First-principles data

Crystal, Symmetry, Case, Theory, Remark, N(E) within ~0.4 eV of E_F [states/eV per atom]
Cd1 S1 Se2, No. 12, -, r2SCAN meta-GGA, -, 0.088
vanadium chromium boride VCrB2, No. 38, "superlattice, 1/1 stacking", DFT (PBEsol), -, 0.533
Ti2CdAu intermetallic, No. 99, "superlattice, 1/1 stacking", r2SCAN+rVV10, "doubtful: the average over energy may be far from the value at the Fermi level itself, and can even change the other way", 0.735
TaN, P-62m, -, r2SCAN meta-GGA, -, 0.102